First-principles data

CO2 (Cmce)
functional: rev-vdW-DF2
energy per atom referenced to the R-3c structure: -2.04 meV atom⁻¹

CSe₂ (Pa-3)
functional: SCAN
remark: doubtful: it includes the strain energy of another functional's geometry
energy per atom referenced to the R-3c structure: 936.4 meV atom⁻¹